Calculated properties

We ran B3LYP-D4/C-PCM on the aqueous cleavage of the Si-N bond of Si(NH2)3-NH2 (a cluster model of silicon nitride) by H2O2 (keeping its O-O bond) (3 further explicit waters, etchant at 1 mol/L, associative path) (remark: this method missed its lab check; ωB97M-V's Si-N barriers are far below those from measured etch rates) and found that its G(top) − G(bottom) at 25 °C for the two points that set the ωB97M-V barrier is 49.5 kJ/mol.